DFT results

Calculations on G-phase MnAl₁₂ with r2SCAN, from the optical spectrum yield an intraband plasma frequency of 4.44 eV.